1. Hg4PbCdSe2Te4 (C2): r2SCAN+rVV10 formation energy per atom -0.26 eV per atom
2. LaPdZn (Pnma), -2% uniaxial strain along [001]: hybrid DFT (HSE06) density of states N(E) averaged over approximately EF ± 0.4 eV 0.544 states/eV per atom, E_strained − E_unstrained 1.261 meV per atom, uniaxial stress (tension positive) -0.567 GPa
3. RbSbF4 (C2): DFT (r2SCAN) (remark: doubtful: two programs disagree under PBEsol) harmonic mean of the directional hole effective masses 4.082 m_e, ν (Hill average) 0.319
4. Mo2ScB6 (P6/mmm): hybrid DFT (HSE06) mean atomic volume 8.8 Å^3/atom
5. Cu4Ni3Ru (Cmm2), applied [010]–[100] shear of +3.38%: DFT (r2SCAN) total magnetic moment per atom 0.35 μ_B/atom
6. AlPtV (P63/mmc), alternating spin-up and spin-down (10-10) planes: DFT (r2SCAN) calculated band gap 0.00 eV
7. ordered Mg0.5Zn0.5Se (I-42d): DFT (LDA) mean atomic volume 23.4 Å^3/atom
8. FeRhPdMn (I-4m2), at 9 GPa: PBEsol+SOC density of states N(E) averaged over approximately EF ± 0.2 eV 0.807 states/eV per atom, maximum site-projected spin moment 3.095 μ_B, max. abs. orbital moment on a single atom 0.077 μ_B
9. Pd2Ta5 (I4/mmm): DFT (r2SCAN) formation energy per atom -0.23 eV per atom
10. AgAuS (P21/m): r2SCAN50 calculated band gap 2.87 eV
11. ordered Sn0.25Ge0.75S (Pmmm), at a pressure of 0.5 GPa: r2SCAN+rVV10 density of states N(E) averaged over approximately EF ± 0.2 eV 0.025 states/eV per atom
12. CrV10 (C2/m): MACE-MPA-0 (machine-learned potential) K0 200 GPa
13. Ga5Co4Rh (P4/mmm), -0.5% strain applied along the [001] axis: BEEF-vdW total magnetic moment per atom 0.09 μ_B/atom
14. Cu3Pt4 (R3): HSE12s calculated band gap 0.00 eV
15. Co5Ru4 (I4/mmm): DFT (PBEsol) K0 294 GPa
16. C6H18Si2Se (C2/c): rVV10 mean atomic volume 10.1 Å^3/atom
17. Ni4Co2Fe6Mn3 (P-1): DFT (PBEsol) (remark: doubtful) density of states N(E) averaged over approximately EF ± 0.4 eV 1.304 states/eV per atom, DOS spin polarization near EF -17.19 %, maximum site-projected spin moment 1.570 μ_B
18. LaCo2Ga2 (P4/nmm): DFT (r2SCAN) ρ 7.737 g cm⁻³, mean NN distance 2.555 Å, a-axis lattice constant 4.169 Å, cell parameter along the c axis 9.786 Å, average Co-site bond length (first coordination sphere) 2.417 Å
19. MoTa2Ti (Pm-3m): EAM (force field) mean atomic volume 17.3 Å^3/atom
20. AlCo (P213), in the PtAl lattice: hybrid DFT (HSE06) maximum site-projected spin moment 1.735 μ_B
21. MgCN2 (R-3m), uniaxial [0001] strain of -3%, laterally clamped: rev-vdW-DF2 harmonic mean of the directional hole effective masses 1.155 m_e, E_strained − E_unstrained 12.80 meV per atom, uniaxial stress (tension positive) -12.28 GPa
22. NaLi3PtO4 (P1), Cm order with 38% unlike pairs: WC (remark: doubtful: the gap is so narrow that the bands may be crossed or inverted) calculated band gap 0.06 eV
23. CuFeSi (Cmcm), at a pressure of 4 GPa: DFT (r2SCAN) mean atomic volume 11.3 Å^3/atom
24. Si3CS8 (C2): DFT (r2SCAN) aggregate shear-wave velocity VS 2.585 km s⁻¹, θD from the mean sound velocity 295.8 K
25. C2N2Te (Cmce), at 4.5 GPa: HLE16 harmonic mean of the directional hole effective masses 1.273 m_e
26. Fe6PtNi (P4/mmm), P4/mmm order with 67% unlike pairs: PBEsol+DMFT maximum PM-phase persistent d-shell moment 2.173 μ_B, maximum instantaneous local moment of a d shell 2.553 μ_B
27. GaCoSrO6 (P-31m): v2-sregTM maximum site-projected spin moment 1.079 μ_B
28. MoZr2Se3Te3 (P3m1): vdW-DF-cx density of states N(E) averaged over approximately EF ± 0.2 eV 0.318 states/eV per atom
29. B4 MgS, initial structure: wurtzite: PET-OMAD-S (machine-learned potential) shear modulus (VRH average) 15.41 GPa, E_Hill 42.33 GPa, c11 78.73 GPa, c12 48.26 GPa, c13 44.78 GPa, c33 69.56 GPa
30. Mg3AuRh4 (I41/amd), at a pressure of 7.5 GPa: mBEEF calculated band gap 0.00 eV
31. In2GeF4 (I4/mmm): rev-vdW-DF2 calculated band gap 1.16 eV
32. Zr3Ge4 (Cmcm): MACE-MPA-0 (machine-learned potential) shear modulus (VRH average) 72.51 GPa, E_Hill 180.1 GPa, ν (Hill average) 0.242, longitudinal acoustic velocity (polycrystalline average) 5.466 km s⁻¹, aggregate shear-wave velocity VS 3.188 km s⁻¹, θD from the mean sound velocity 396.2 K